Ru(cyclo[C(CHCH3)CHCHCHCH])(EtCp) adsorbed on Al-terminated RuAl(100) by rev-vdW-DF2 (remark: a bond is so stretched that an adsorbate may be little more than its pieces) => shortest bond from adsorbate Ru to surface Al 2.58 Å, shortest bond from adsorbate Ru to surface Ru 3.12 Å, shortest bond from adsorbate C to surface Al 2.17 Å, longest C-C bond length within the adsorbate 1.54 Å, longest Ru-C bond length within the adsorbate 2.30 Å